Compound	Space group	Case	Method	Remark	Result
gaseous AlCl3(AsH3)	-	name: (arsine)trichloroaluminium	ωB97M-V//ωB97X-D3(BJ)	-	excess-electron orbital weight outside the occupied free-atom shells (relaxed anion) 10 %; rms radius of the added electron's orbital at the anion equilibrium geometry 2.4 Å
gas-phase dissociative electron attachment e⁻ + ZnEt(SMe) → ZnEt⁻ + SMe	-	-	PBE0-D3(BJ)//ωB97X-D3(BJ)	not checked against measurements	thermodynamic energy threshold E_thr at 0 K 2.54 eV
amorphous HfO2 on amorphous InGaZnO4	-	Hf atom (bonded to 5 O at 1.95 to 2.12 Å; 2.8 Å into the amorphous HfO2 from the interface) in a stack	HSE06	one small model of the interface	hafnium partial atomic charge (IAO scheme, ground state) 1.54 e
quartz (SiO2)	P3221	fluorine replacing oxygen complexed with fluorine replacing oxygen, charge 0, atom: F with 1 Si at 1.60 Å, part of the defect	HSE06 ΔSCF on r2SCAN geometries	such values missed their lab check, which had only other elements	F 1s core-level binding energy shift relative to substitutional F on the O site in charge state +1 -4.53 eV
amorphous In-Ga-Zn-O (In:Ga:Zn = 1:3:6)	-	Ga atom (bonded to 4 O; to 5 O without the defect; 2.31 Å from the defect) at an O vacancy holding one H (charge +1; as H on metal; the missing O was bonded to 2 Ga and 1 Zn; nearest metals Ga at 1.8 Å, Zn at 2.3 Å, Ga at 2.3 Å, Zn at 3.1 Å and Ga at 3.1 Å)	r²SCAN	not checked against measurements; a learned potential made the glass; without the cell's charged background, about 0.2 eV higher per unit of positive charge; with the core hole its sign may differ	Ga 1s BE shift (initial state only) vs. mean Ga BE of the defect-free film 0.29 eV; initial-state Ga 1s core-level shift (CLS) from the same atom's binding energy in the pristine structure 0.33 eV
pristine Cu2O(111)	-	ordered monolayer of the sulfonic acid C10H5F17O3S (R-SO3H → RSO3* + H*, R = 1H,1H,2H,2H-perfluorodecyl, H* on a surface anion), 3.23 molecules/nm², 1 per cell	rev-vdW-DF2	this kind of calculation missed its lab check; a non-stoichiometric surface may be more stable; includes a rearrangement of the surface	z_max(molecules) − z_max(uncoated surface), excluding H atoms 13.5 Å
Ge(100)-(2×1) surface with every surface dimer terminated by one Cl per atom	-	etch step (*Ge)2GeCl2 + Cl2(g) → (*Ge)GeCl3 + *GeCl (Cl2 breaking the Ge-Ge back bond; once the site has reacted with 1 Cl2), periodic surface cell, 1.28 nm² in area	r2SCAN+rVV10	includes the strain of a crowded layer	Ge-Cl distance at the transition state (a bond that the reaction forms, shorter of two) 2.98 Å; Ge-Cl distance at the transition state (a bond that the reaction forms, longer of two) 4.41 Å; Cl-Cl distance at the transition state, a bond that the reaction breaks 2.09 Å; Ge-Ge distance at the transition state, a bond that the reaction breaks 2.75 Å; lower bound on the barrier's imaginary frequency along the reaction coordinate at the transition state 31 1/cm
melt-quenched amorphous InGaZnO4 (quench rate 3 K/ps)	-	Ga atom (bonded to 4 O; 2.76 Å from the defect) at an O vacancy holding two H (charge 0; as two H on metals; the missing O was bonded to 1 In, 1 Ga and 1 Zn; nearest metals Zn at 2.1 Å, In at 2.1 Å, Zn at 2.7 Å, Ga at 3.0 Å and Ga at 3.1 Å)	r²SCAN	such values missed their lab check; a learned potential made the glass	⁷¹Ga C_Q 28.3 MHz; asymmetry parameter η of the electric field gradient tensor 0.52